1. molybdenum interstitial in amorphous WSi$_2$, relaxed from the largest voids, mean over sites: RPBE on r2SCAN geometries (remark: the same calculation in r2SCAN missed its lab check; a learned potential made the glass; single hops understate the barrier to diffusion) min E$_m$ (single hop) 1.13 eV, E$_{sol}$ at the saddle point of the easiest hop, referenced to bulk Mo 0.80 eV
2. rhodium interstitial in amorphous Cu$_{50}$Ta$_{50}$, relaxed from the largest voids, mean over sites: PBEsol on r2SCAN geometries (remark: the same calculation in r2SCAN missed its lab check; a learned potential made the glass; single hops understate the barrier to diffusion) min E$_m$ (single hop) 1.24 eV
3. niobium interstitial in amorphous Ta$_2$N, relaxed from the largest voids, mean over sites: PBEsol on r2SCAN geometries (remark: the same calculation in r2SCAN missed its lab check; a learned potential made the glass; other atoms move most in some hops; the glass settled further at some sites; single hops understate the barrier to diffusion) min E$_m$ (single hop) 2.41 eV, E$_{sol}$ at the saddle point of the easiest hop, referenced to bulk Nb 1.95 eV
4. an extra Re atom in amorphous WN, relaxed from the largest voids, mean over sites: PBEsol on r2SCAN geometries (remark: the same calculation in r2SCAN missed its lab check; a learned potential made the glass; the glass settled further at some sites; some hops don't start from their lowest state; single hops understate the barrier to diffusion) min E$_m$ (single hop) 1.76 eV, E$_{sol}$ at the saddle point of the easiest hop, referenced to bulk Re 2.27 eV
5. lithium interstitial in amorphous Ru$_{50}$Ta$_{50}$, relaxed from the largest voids, mean over sites: RPBE on r2SCAN geometries (remark: the same calculation in r2SCAN missed its lab check; a learned potential made the glass; some hops end in hardly any well; single hops understate the barrier to diffusion) min E$_m$ (single hop) 0.78 eV
6. aluminum interstitial in amorphous Zr$_{41}$Si$_{11}$N$_{48}$, relaxed from the largest voids, mean over sites: RPBE on r2SCAN geometries (remark: the same calculation in r2SCAN missed its lab check; a learned potential made the glass; the glass settled further at some sites; single hops understate the barrier to diffusion) min E$_m$ (single hop) 1.30 eV, E$_{sol}$ at the saddle point of the easiest hop, referenced to bulk Al 1.43 eV
7. sodium interstitial in amorphous Ti$_{37}$Al$_{27}$C$_{36}$, relaxed from the largest voids, mean over sites: r2SCAN (remark: this method missed its lab check; a learned potential made the glass; the glass settled further at some sites; other atoms move most in some hops; single hops understate the barrier to diffusion) min E$_m$ (single hop) 1.06 eV, E$_{sol}$ at the saddle point of the easiest hop, referenced to bulk Na 2.90 eV
8. phosphorus interstitial in amorphous Ta$_4$N$_5$, relaxed from the largest voids, mean over sites: PBEsol on r2SCAN geometries (remark: the same calculation in r2SCAN missed its lab check; a learned potential made the glass; some hops don't start from their lowest state; some hops end in hardly any well; single hops understate the barrier to diffusion) min E$_m$ (single hop) 1.87 eV, E$_{sol}$ at the saddle point of the easiest hop, referenced to bulk P 1.25 eV
9. an extra W atom in amorphous Ti38B25N37, relaxed from the largest voids, mean over sites: r2SCAN (remark: this method missed its lab check; a learned potential made the glass; the glass settled further at some sites; single hops understate the barrier to diffusion) min E$_m$ (single hop) 2.47 eV, E$_{sol}$ at the saddle point of the easiest hop, referenced to bulk W 3.37 eV
10. tungsten interstitial in amorphous Cu$_{50}$Ta$_{50}$, relaxed from the largest voids, mean over sites: PBEsol on r2SCAN geometries (remark: the same calculation in r2SCAN missed its lab check; a learned potential made the glass; single hops understate the barrier to diffusion) min E$_m$ (single hop) 1.26 eV
11. aluminum interstitial in amorphous Ti$_{42}$C$_{17}$N$_{41}$, relaxed from the largest voids, mean over sites: PBEsol on r2SCAN geometries (remark: the same calculation in r2SCAN missed its lab check; a learned potential made the glass; some hops end in hardly any well; single hops understate the barrier to diffusion) min E$_m$ (single hop) 1.31 eV, E$_{sol}$ at the saddle point of the easiest hop, referenced to bulk Al 0.11 eV
12. aluminum interstitial in amorphous WSi$_2$, relaxed from the largest voids, mean over sites: PBEsol on r2SCAN geometries (remark: the same calculation in r2SCAN missed its lab check; a learned potential made the glass; other atoms move most in some hops; a lower path may be missing; single hops understate the barrier to diffusion) min E$_m$ (single hop) 1.06 eV, E$_{sol}$ at the saddle point of the easiest hop, referenced to bulk Al 0.81 eV
13. molybdenum interstitial in amorphous TaB$_2$, relaxed from the largest voids, mean over sites: r2SCAN (remark: this method missed its lab check; a learned potential made the glass; other atoms move most in some hops; single hops understate the barrier to diffusion) min E$_m$ (single hop) 2.68 eV, E$_{sol}$ at the saddle point of the easiest hop, referenced to bulk Mo 3.13 eV
14. magnesium interstitial in amorphous W$_2$N, relaxed from the largest voids, mean over sites: r2SCAN (remark: this method missed its lab check; a learned potential made the glass; the glass settled further at some sites; single hops understate the barrier to diffusion) min E$_m$ (single hop) 1.84 eV, E$_{sol}$ at the saddle point of the easiest hop, referenced to bulk Mg 1.49 eV
15. silver interstitial in amorphous Ta$_{40}$W$_{35}$Si$_{25}$, relaxed from the largest voids, mean over sites: RPBE on r2SCAN geometries (remark: the same calculation in r2SCAN missed its lab check; a learned potential made the glass; other atoms move most in some hops; the glass settled further at some sites; single hops understate the barrier to diffusion) min E$_m$ (single hop) 1.28 eV, E$_{sol}$ at the saddle point of the easiest hop, referenced to bulk Ag 3.20 eV
16. an extra W atom in amorphous Ru50Ta50, relaxed from the largest voids, mean over sites: RPBE on r2SCAN geometries (remark: the same calculation in r2SCAN missed its lab check; a learned potential made the glass; some hops end in hardly any well; single hops understate the barrier to diffusion) min E$_m$ (single hop) 1.49 eV
17. iridium interstitial in amorphous Ta$_4$N$_5$, relaxed from the largest voids, mean over sites: r2SCAN (remark: this method missed its lab check; a learned potential made the glass; the glass settled further at some sites; single hops understate the barrier to diffusion) min E$_m$ (single hop) 1.42 eV, E$_{sol}$ at the saddle point of the easiest hop, referenced to bulk Ir 2.27 eV
18. lanthanum interstitial in amorphous Ta$_2$N, relaxed from the largest voids, mean over sites: RPBE on r2SCAN geometries (remark: the same calculation in r2SCAN missed its lab check; a learned potential made the glass; other atoms move most in some hops; the glass settled further at some sites; single hops understate the barrier to diffusion) min E$_m$ (single hop) 1.87 eV, E$_{sol}$ at the saddle point of the easiest hop, referenced to bulk La 3.08 eV
19. boron interstitial in amorphous Ta$_2$N, relaxed from the largest voids, mean over sites: RPBE on r2SCAN geometries (remark: the same calculation in r2SCAN missed its lab check; a learned potential made the glass; some hops end in hardly any well; the glass settled further at some sites; single hops understate the barrier to diffusion) min E$_m$ (single hop) 1.14 eV, E$_{sol}$ at the saddle point of the easiest hop, referenced to bulk B 0.70 eV
20. titanium interstitial in amorphous Ta$_{50}$Si$_{20}$N$_{30}$, relaxed from the largest voids, mean over sites: PBEsol on r2SCAN geometries (remark: the same calculation in r2SCAN missed its lab check; a learned potential made the glass; other atoms move most in some hops; single hops understate the barrier to diffusion) min E$_m$ (single hop) 2.02 eV, E$_{sol}$ at the saddle point of the easiest hop, referenced to bulk Ti 0.82 eV
21. an extra Al atom in amorphous Ta75Si25, relaxed from the largest voids, mean over sites: RPBE on r2SCAN geometries (remark: the same calculation in r2SCAN missed its lab check; a learned potential made the glass; single hops understate the barrier to diffusion) min E$_m$ (single hop) 0.76 eV, E$_{sol}$ at the saddle point of the easiest hop, referenced to bulk Al 1.71 eV
22. copper interstitial in amorphous W$_{39}$Si$_{23}$N$_{38}$, relaxed from the largest voids, mean over sites: r2SCAN (remark: this method missed its lab check; a learned potential made the glass; single hops understate the barrier to diffusion) min E$_m$ (single hop) 0.85 eV, E$_{sol}$ at the saddle point of the easiest hop, referenced to bulk Cu 1.18 eV
23. silver interstitial in amorphous Ru$_{70}$Ta$_{30}$, relaxed from the largest voids, mean over sites: RPBE on r2SCAN geometries (remark: the same calculation in r2SCAN missed its lab check; a learned potential made the glass; single hops understate the barrier to diffusion) min E$_m$ (single hop) 1.67 eV
24. an extra Ga atom in amorphous Ti42C17N41, relaxed from the largest voids, mean over sites: r2SCAN (remark: this method missed its lab check; a learned potential made the glass; single hops understate the barrier to diffusion) min E$_m$ (single hop) 0.63 eV, E$_{sol}$ at the saddle point of the easiest hop, referenced to bulk Ga 1.45 eV